First-principles data

With r2SCAN+U and HSE06, we obtain for Bi2MnGaO6 (space group P1) (remark: signs depend on the cell's orientation) a piezoelectric constant d31 of 16.4 pC/N, a piezoelectric constant d32 of 19.3 pC/N, a piezoelectric constant d33 of -59.1 pC/N, a piezoelectric constant d34 of -14.3 pC/N, a piezoelectric constant d35 of 3.7 pC/N and a piezoelectric constant d36 of -1.2 pC/N. With DFT-r2SCAN, we obtain for type-I clathrate silicon (at 600 K) a median phonon mean free path for heat conduction of 350 nm, a median vg (heat carriers) of 4.5 km s⁻¹ and a median lifetime of the phonons responsible for heat conduction of 65 ps. With r2SCAN+rVV10, we obtain for BaPdS2 (space group Cmcm) (at 300 K) a median phonon mean free path for heat conduction of 8.7 nm, a median vg (heat carriers) of 2.0 km s⁻¹ and a median lifetime of the phonons responsible for heat conduction of 5.1 ps. Calculations on alpha-sodium thiophosphate with DFT-r2SCAN (remark: signs depend on the cell's orientation) yield a SHG tensor component d14 of -9.16 pm/V. With DFT-r2SCAN, we obtain for Cu6Zn (space group R-3) an electron-phonon coupling strength of 0.16, a Σλ_ν/λ for the three lowest phonon branches (ν = 1–3) of 22 %, a critical temperature for superconductivity of 0.00 K, a superconducting critical temperature Tc (anisotropic calculation) of 0.00 K, a γ (with electron-phonon mass enhancement) of 5.4 mJ/(K² mol of formula units) and a DOS at EF summed over both spin channels of 0.28 per eV per atom. With r2SCAN + spin-orbit coupling, we obtain for valence-band holes in AlLaTe2 (space group Pm) (remark: The undoped crystal's own electrons and holes change the coefficient by 10 μV/K or more up to 10¹⁸ per cm³ at 600 K and up to 10¹⁹ at 900 K, and the second set's often at heavier doping and lower temperature too. Those values hang on the gap, and on giving electrons and holes the same relaxation time. r2SCAN usually makes a gap too narrow. HSE06 gives these bands a gap of 0.56 eV) a max. power factor/τ (Seebeck magnitude ≥ 100 μV/K, T = 300 K) of 4.3 ×10¹⁰ W/(m K² s), a max. power factor/τ (Seebeck magnitude ≥ 100 μV/K, T = 600 K) of 14 ×10¹⁰ W/(m K² s) and a max. power factor/τ (Seebeck magnitude ≥ 100 μV/K, T = 900 K) of 41 ×10¹⁰ W/(m K² s). With HSE06 + spin-orbit coupling, we obtain for mobile electrons in zinc oxide (space group R3m) a thermopower at room temperature for a doping level of 1e+18 cm⁻³ of -315 uV/K, a thermopower at room temperature for a doping level of 1e+19 cm⁻³ of -137 uV/K and a thermopower at room temperature for a doping level of 1e+20 cm⁻³ of -37 uV/K. Calculations on valence-band holes in Mg3O11Ta6 (space group P-3m1) with r2SCAN + spin-orbit coupling (remark: The undoped crystal's own electrons and holes change the coefficient by 10 μV/K or more up to 10¹⁹ per cm³ at 600 K and up to 10²⁰ at 900 K, and the second set's often at heavier doping and lower temperature too. Those values, of which some even have their sign reversed, hang on the gap, and on giving electrons and holes the same relaxation time. r2SCAN usually makes a gap too narrow. HSE06 gives these bands a gap of 1.17 eV) yield a maximum power factor divided by relaxation time at room temperature of 4.8 ×10¹⁰ W/(m K² s), a maximum power factor divided by relaxation time at 600 K of 12 ×10¹⁰ W/(m K² s) and a maximum power factor divided by relaxation time at 900 K of 19 ×10¹⁰ W/(m K² s). With HSE06 + spin-orbit coupling, we obtain for holes in LiCaGaN2 (space group P21/c) a thermopower at 600 K for a doping level of 1e+18 cm⁻³ of 703 uV/K, a thermopower at 600 K for a doping level of 1e+19 cm⁻³ of 505 uV/K, a thermopower at 600 K for a doping level of 1e+20 cm⁻³ of 310 uV/K and a thermopower at 600 K for a doping level of 1e+21 cm⁻³ of 134 uV/K. Calculations on copper tantalum telluride (space group P-43m) with r2SCAN+rVV10 and r2SCAN yield an elastic modulus c11 of 69.8 GPa, an elastic modulus c12 of 22.2 GPa and an elastic modulus c44 of 25.7 GPa. Calculations on MgO4PtZn (space group Imma) (at 600 K) with DFT-r2SCAN yield a phonon thermal conductivity in the a direction inside one 100 nm grain of 7.3 W m⁻¹ K⁻¹, a single-grain lattice thermal conductivity κl (b axis, 100 nm grain) of 11 W m⁻¹ K⁻¹ and a lattice contribution to the thermal conductivity along c within one grain of size 100 nm of 5.7 W m⁻¹ K⁻¹. With r2SCAN+U, we obtain for magnesium manganese silicate olivine (remark: without LO-TO splitting) a top zone-centre optical mode of 975 cm-1. With r2SCAN+rVV10, we obtain for KGeH (space group P21/m) a vibrational Helmholtz free energy at 50 K of 80 meV atom⁻¹, a vibrational Helmholtz free energy at 100 K of 76 meV atom⁻¹, a vibrational Helmholtz free energy at 200 K of 58 meV atom⁻¹, a vibrational Helmholtz free energy at 298 K of 32 meV atom⁻¹, a vibrational Helmholtz free energy at 600 K of -82 meV atom⁻¹ and a vibrational Helmholtz free energy at 1000 K of -285 meV atom⁻¹. Calculations on valence-band holes in tristrontium dibismuthide (space group R-3) with HSE06 + spin-orbit coupling yield a maximum power factor divided by relaxation time at room temperature of 4.6 ×10¹⁰ W/(m K² s), a maximum power factor divided by relaxation time at 600 K of 8.5 ×10¹⁰ W/(m K² s) and a maximum power factor divided by relaxation time at 900 K of 12 ×10¹⁰ W/(m K² s). Calculations on BiMgIO6 (space group P312) (at 300 K) with DFT-r2SCAN yield a lattice thermal conductivity along the a axis of 5.1 W m⁻¹ K⁻¹, a lattice thermal conductivity κl in the b direction of 5.1 W m⁻¹ K⁻¹ and a lattice thermal conductivity along [001] of 4.6 W m⁻¹ K⁻¹. With r2SCAN + spin-orbit coupling, we obtain for electrons in ZnPdTeO6 (space group P-31c) a maximum power factor divided by relaxation time at room temperature of 24 ×10¹⁰ W/(m K² s), a maximum power factor divided by relaxation time at 600 K of 37 ×10¹⁰ W/(m K² s) and a maximum power factor divided by relaxation time at 900 K of 41 ×10¹⁰ W/(m K² s).